compound & system & theory & remark & result \\
\hline
V at the Rh(111)/α-Al$_{2}$O$_{3}$(0001) coincidence interface with Al-terminated α-Al$_{2}$O$_{3}$ & most stable interstitial site, one solute atom per 0.75 nm², matched at 3:1 surface cells, rotated by 30°, Al2O3 strained by -2.2% and -2.2% & r2SCAN & not checked against measurements; an idealized interface, with no sites tried inside the Al2O3; the cell's two interfaces act on each other across the thin layer; the host has moments that may be an artifact & dopant or impurity segregation energy, bulk Rh substitutional site as zero (negative if trapped) 0.80 eV \\
tin at the coincidence-lattice interface of rhodium (111) with the titanium-terminated (111) face of TiN & one solute atom per 1.00 nm², matched at 16:13 surface cells, rotated by 13.9°, TiN strained by -0.4% and -0.4% & PBEsol & not checked against measurements; an idealized interface, with no sites tried inside the TiN & E$_{seg}$ at the most favorable segregation site, relative to a substitutional site in bulk Rh (negative if bound) -0.22 eV \\